| formula | case | functional | remark | k_B T² d ln k_des/dT for molecular desorption at 400 °C [eV] | common logarithm of k_des in s⁻¹ for the molecularly adsorbed species leaving intact at 250 °C | common logarithm of k_des in s⁻¹ for the molecularly adsorbed species leaving intact at 400 °C | common logarithm of k_des in s⁻¹ for the molecularly adsorbed species leaving intact at 550 °C |
|---|---|---|---|---|---|---|---|
| a-SiO₂ with an OH site density of 4.1 sites/nm² | MoOF4 adsorbed on a full inhibitor layer of bis(dimethylamino)dimethylsilane (bound by SiMe2(NMe2)2 + H* → SiC4H12N* + C2H7N; 2.1 per nm²), cell footprint 1.45 nm² | transition-state theory on optB88-vdW//r²SCAN+rVV10 | not checked against measurements; one patch of a glass that a learned potential made; the slab has a lower form; with estimated vibrations | 1.04 | 8.0 | 10.3 | 11.7 |